Calculated properties

amorphous Al2O3 with 7.2 OH per nm², F atom (bonded to Si, and to Al of the surface) of intact adsorbed SiMe3F, coverage 0.90 per nm²; PBEsol ΔSCF on r2SCAN+rVV10 geometries (remark: its lab check passed, but had no case like this; one small patch, and a learned potential made the glass; the surface is metastable, as it has a lower form); core-level F 1s binding energy (from the vacuum level of the adsorbate-free surface, calibrated to one measured line): 692.56 eV
clean monoclinic HfO2(-111) slab, F atom (bonded to Hf of the surface) of reacted MoF6 (split into F5Mo (on Hf and O) and F (on Hf)), areal coverage of 0.76 per square nanometer; HSE06 ΔSCF on r2SCAN+rVV10 geometries (remark: its lab check passed, but had no case like this; other products may be lower); core-level F 1s binding energy (from the vacuum level of the adsorbate-free surface, calibrated to one measured line): 688.98 eV